| crystal | case | method | remark | result |
|---|---|---|---|---|
| aqueous-phase scission of the tantalum–oxygen bond in TaO(OH)2-OTaO(OH)2 (a molecular model for Ta2O5) by HF | 2 added explicit waters, c(etchant) = 1 mol/L, via initial addition of the new group to the metal | ωB97M-V/SMD//B3LYP-D4 | this method missed its lab check; the vibrations don't confirm a saddle; the metal has fewer neighbors than in many solids, so may react far more easily than its film; the metal may hold too few waters; ωB97M-V's barriers on metals are below measured ones; forms with a further bridge, which can be much lower, were left out | free energy of activation ΔG_act (25 °C, max. rise from reactants or any prior minimum) 67.0 kJ mol⁻¹; log10 of the Eyring rate constant per bond (s⁻¹) at 25 °C and 1 M etchant 1.1 |
| the aqueous cleavage of the Si-N bond of Si(NH2)3-NH2 (a cluster model of silicon nitride) by water | 1 further explicit water, in pure water, an alternative to the lowest path found, associative path | ωB97M-V/C-PCM//B3LYP-D4 | this method missed its lab check; ωB97M-V's Si-N barriers are far below those from measured etch rates | free energy of activation ΔG_act (25 °C, max. rise from reactants or any prior minimum) 100.1 kJ mol⁻¹ |
| the aqueous cleavage of the Si-O bond of SiF3-OSiH3 (a cluster model of SiO2) by HF | 4 further explicit waters, etchant at 1 mol/L, associative path | ωB97M-V/SMD//B3LYP-D4 | this method missed its lab check | free energy of activation ΔG_act (25 °C, max. rise from reactants or any prior minimum) 26.6 kJ mol⁻¹; log10 of the Eyring rate constant per bond (s⁻¹) at 25 °C and 1 M etchant 8.1 |
| aqueous Ge-H bond oxidation of GeH3-H by H2O2 (with HF) | 3 extra explicit H2O, preassociated etchant at 1 mol/L, concerted oxidation | PBE0-D3(BJ)/SMD//B3LYP-D4 | this method missed its lab check; B3LYP-D4 and ωB97M-V disagree, so the saddle may be misplaced; ωB97M-V's barriers for Ge and SiGe are far above those from measured etch rates | free energy of activation ΔG_act (25 °C, max. rise from reactants or any prior minimum) 122.3 kJ mol⁻¹; log10 of the reaction rate per bond in 1/s from the Eyring equation at 25 °C with the preassociated etchant complex at 1 M -8.6 |
| the aqueous oxidation of the Si-H bond of Si(SiH3)2(OH)-H (a cluster model of silicon) by H2O2 with HF | 3 further explicit waters, etchant at 1 mol/L, its parts already together, multistep oxidation | ωB97M-V/SMD//B3LYP-D4 | this method missed its lab check | free energy of activation ΔG_act (25 °C, max. rise from reactants or any prior minimum) 115.3 kJ mol⁻¹; log10 of the reaction rate per bond in 1/s from the Eyring equation at 25 °C with the preassociated etchant complex at 1 M -7.4 |
| acidic In–As hydrolysis (cluster: In(OH)2(H2O)-AsH2, model for: InAs, etchant: aq. H3O⁺) | microsolvated by 6 additional H2O, c(etchant) = 1 mol/L, bond hydrolysis | r2SCAN-D4/SMD//B3LYP-D4 | this method missed its lab check; the metal has fewer neighbors than in many solids, so may react far more easily than its film; the metal may hold too few waters; ωB97M-V's barriers on metals are below measured ones | free energy of activation ΔG_act (25 °C, max. rise from reactants or any prior minimum) 80.4 kJ mol⁻¹; log10 of the Eyring rate constant per bond (s⁻¹) at 25 °C and 1 M etchant -1.3 |
| water attack on the Si-O bond of Si(OH)3-OH, assisted by HF, in aqueous solution | associative alternative to the lowest reaction path identified, at 1 M etchant with 3 more explicit waters | r2SCAN-D4/SMD//B3LYP-D4 | this method missed its lab check | free energy of activation ΔG_act (25 °C, max. rise from reactants or any prior minimum) 73.3 kJ mol⁻¹ |
| Ge(OGeH3)(GeH3)2-GeH3 + HF2⁻ in water, Ge-Ge bond cleavage (cluster model of native-oxide-capped germanium) | associative alternative to the lowest reaction path identified, at 1 M etchant with 3 more explicit waters | LC-ωPBE-D3(BJ)/SMD//B3LYP-D4 | this method missed its lab check; rough, as a constrained structure stands in for a saddle; ωB97M-V's barriers for Ge and SiGe are far above those from measured etch rates | free energy of activation ΔG_act (25 °C, max. rise from reactants or any prior minimum) 148.4 kJ mol⁻¹ |
| aqueous cleavage of the Si-N bond of Si(OSi(OH)3)(OH)2-NHSiH3 (a cluster model of nitride with silica on it) by HF with H3PO4 | associative route in 1 M pre-associated etchant with 3 extra explicit solvent waters | PBE0-D3(BJ)/SMD//B3LYP-D4 | this method missed its lab check; ωB97M-V's Si-N barriers are far below those from measured etch rates | free energy of activation ΔG_act (25 °C, max. rise from reactants or any prior minimum) 21.0 kJ mol⁻¹; log10 of the reaction rate per bond in 1/s from the Eyring equation at 25 °C with the preassociated etchant complex at 1 M 9.1 |
| aqueous cleavage of the Si-Cl bond of Si(SiH3)3-Cl (a cluster model of silicon after a halogen's etch) by HO2⁻ (keeping its O-O bond) | associative alternative to the lowest reaction path identified, at 1 M etchant with 3 more explicit waters | PBE0-D3(BJ)/SMD//B3LYP-D4 | this method missed its lab check; rough, as a constrained structure stands in for a saddle | free energy of activation ΔG_act (25 °C, max. rise from reactants or any prior minimum) 29.6 kJ mol⁻¹ |
| the aqueous cleavage of the Si-O bond of SiF3-OSi(OH)3 (a cluster model of SiO2) by HF2⁻ | 2 further explicit waters, etchant at 1 mol/L, associative path | LC-ωPBE-D3(BJ)/SMD//B3LYP-D4 | this method missed its lab check | free energy of activation ΔG_act (25 °C, max. rise from reactants or any prior minimum) 31.6 kJ mol⁻¹; log10 of the Eyring rate constant per bond (s⁻¹) at 25 °C and 1 M etchant 7.3 |
| aqueous-phase scission of the silicon–oxygen bond in Si(OSiH3)F2-OSiH3 (a molecular model for SiO2) by the HF2⁻ ion | associative alternative to the lowest reaction path identified, at 1 M etchant with 6 more explicit waters | LC-ωPBE-D3(BJ)/SMD//B3LYP-D4 | this method missed its lab check | free energy of activation ΔG_act (25 °C, max. rise from reactants or any prior minimum) 39.8 kJ mol⁻¹ |
| attack of HCl on Sn(CH3)(OH)2-OSn(OH)2CH3 (a cluster representing a tin-oxo resist) that breaks the Sn–O bond in water | 3 additional H2O treated explicitly, pre-associated etchant at 1 mol dm⁻³, initial addition of the new group to the metal as an alternative to the lowest route found | LC-ωPBE-D3(BJ)/SMD//B3LYP-D4 | this method missed its lab check; the vibrations don't confirm a saddle; the metal has fewer neighbors than in many solids, so may react far more easily than its film; the metal may hold too few waters; ωB97M-V's barriers on metals are below measured ones; forms with a further bridge, which can be much lower, were left out | free energy of activation ΔG_act (25 °C, max. rise from reactants or any prior minimum) 17.2 kJ mol⁻¹ |
| oxidation of the Si–Si bond in the silicon cluster model SiF3-SiH(SiH3)2 by HO2⁻ in aqueous solution | microsolvated by 3 additional H2O, c(etchant) = 1 mol/L, oxidation in multiple steps | ωB97M-V/SMD//B3LYP-D4 | this method missed its lab check; another path, with a much lower barrier, may be taken instead | free energy of activation ΔG_act (25 °C, max. rise from reactants or any prior minimum) 43.9 kJ mol⁻¹; log10 of the Eyring rate constant per bond (s⁻¹) at 25 °C and 1 M etchant 5.1 |
| hydrolysis of the Si–O bond in the SiO2 cluster model Si(OSiH3)F2-OSiH3 by H2O in aqueous solution | microsolvated by 6 additional waters, in pure water, associative channel | ωB97M-V/SMD//B3LYP-D4 | this method missed its lab check | free energy of activation ΔG_act (25 °C, max. rise from reactants or any prior minimum) 43.3 kJ mol⁻¹; per-bond log10 TST rate (rate in s⁻¹) in water alone at T = 25 °C 5.2 |
| Si(OH)3-GeH3 + OH⁻ + N(CH3)4⁺ reaction (aqueous, Si-Ge cleavage, SiGe cluster model) | associative route in 1 M pre-associated etchant with 3 extra explicit solvent waters | ωB97M-V/C-PCM//B3LYP-D4 | this method missed its lab check; ωB97M-V's barriers for Ge and SiGe are far above those from measured etch rates | free energy of activation ΔG_act (25 °C, max. rise from reactants or any prior minimum) 63.1 kJ mol⁻¹; log10 of the reaction rate per bond in 1/s from the Eyring equation at 25 °C with the preassociated etchant complex at 1 M 1.7 |
| aqueous reaction in which HO2⁻, keeping its O-O bond, cleaves the Ti-N bond of TiF3-NHTi(OH)3, modelling the oxidized surface of a nitride of Ti | 3 added explicit waters, c(etchant) = 1 mol/L, via initial addition of the new group to the metal | LC-ωPBE-D3(BJ)/SMD//B3LYP-D4 | this method missed its lab check; the metal has fewer neighbors than in many solids, so may react far more easily than its film; the metal may hold too few waters; ωB97M-V's barriers on metals are below measured ones; forms with a further bridge, which can be much lower, were left out | free energy of activation ΔG_act (25 °C, max. rise from reactants or any prior minimum) 29.2 kJ mol⁻¹; log10 of the Eyring rate constant per bond (s⁻¹) at 25 °C and 1 M etchant 7.7 |
| the aqueous cleavage of the Si-N bond of Si(NH2)2(OH)-NH2 (a cluster model of silicon nitride) by H2PO4⁻ | 3 further explicit waters, etchant at 1 mol/L, an alternative to the lowest path found, associative path | LC-ωPBE-D3(BJ)/SMD//B3LYP-D4 | this method missed its lab check; ωB97M-V's Si-N barriers are far below those from measured etch rates | free energy of activation ΔG_act (25 °C, max. rise from reactants or any prior minimum) 34.5 kJ mol⁻¹ |
| Si-Si scission by HF2⁻(aq) (Si model cluster: Si(SiH3)(OH)2-SiH3) | explicit solvation by 6 further H2O, 1 mol dm⁻³ etchant, by an associative mechanism | PBE0-D3(BJ)/SMD//B3LYP-D4 | this method missed its lab check | free energy of activation ΔG_act (25 °C, max. rise from reactants or any prior minimum) 56.5 kJ mol⁻¹; log10 of the Eyring rate constant per bond (s⁻¹) at 25 °C and 1 M etchant 2.9 |
| the aqueous cleavage of the Si-O bond of Si(CH3)2(OH)-OSi(OH)3 (a cluster model of a low-k organosilicate) by H3PO4 with H3O⁺ | 3 further explicit waters, etchant at 1 mol/L, its parts already together, an alternative to the lowest path found, direct path with no adduct | ωB97M-V/C-PCM//B3LYP-D4 | this method missed its lab check | free energy of activation ΔG_act (25 °C, max. rise from reactants or any prior minimum) 113.1 kJ mol⁻¹ |
| aqueous-phase scission of the tin–oxygen bond in Sn(OH)3-OSn(OH)3 (a molecular model for SnO2) by the HF2⁻ ion | with 4 more explicit water molecules and 1 mol dm⁻³ etchant, entering group attaches to the metal first, not the most favourable route found | r2SCAN-D4/SMD//B3LYP-D4 | this method missed its lab check; the metal has fewer neighbors than in many solids, so may react far more easily than its film; the metal may hold too few waters; ωB97M-V's barriers on metals are below measured ones; forms with a further bridge, which can be much lower, were left out | free energy of activation ΔG_act (25 °C, max. rise from reactants or any prior minimum) 60.2 kJ mol⁻¹ |
| aqueous-phase scission of the zirconium–oxygen bond in Zr(OH)3-OZr(OH)3 (a molecular model for ZrO2) by the OH⁻ ion | microsolvated by 4 additional H2O, c(etchant) = 1 mol/L, bond hydrolysis | r2SCAN-D4/SMD//B3LYP-D4 | this method missed its lab check; the metal has fewer neighbors than in many solids, so may react far more easily than its film; the metal may hold too few waters; ωB97M-V's barriers on metals are below measured ones; forms with a further bridge, which can be much lower, were left out | free energy of activation ΔG_act (25 °C, max. rise from reactants or any prior minimum) 39.2 kJ mol⁻¹; log10 of the Eyring rate constant per bond (s⁻¹) at 25 °C and 1 M etchant 5.9 |
| oxidation of the Ge–Si bond in GeH3-SiH3 (a cluster model of SiGe) by aqueous H2O2 in the presence of NH3 | 3 extra explicit water molecules, etchant 1 M with components pre-complexed, non-lowest alternative, concerted one-step oxidation | LC-ωPBE-D3(BJ)/SMD//B3LYP-D4 | this method missed its lab check; ωB97M-V's barriers for Ge and SiGe are far above those from measured etch rates | free energy of activation ΔG_act (25 °C, max. rise from reactants or any prior minimum) 108.4 kJ mol⁻¹ |
| hydrolysis of the Ge–Si bond in the SiGe cluster model GeH2(SiH3)-SiH3 by H2O in aqueous solution | adduct-free direct route in pure H₂O, 2 explicit waters in addition to the reactants | r2SCAN-D4/SMD//B3LYP-D4 | this method missed its lab check; ωB97M-V's barriers for Ge and SiGe are far above those from measured etch rates | free energy of activation ΔG_act (25 °C, max. rise from reactants or any prior minimum) 201.7 kJ mol⁻¹; per-bond log10 TST rate (rate in s⁻¹) in water alone at T = 25 °C -22.5 |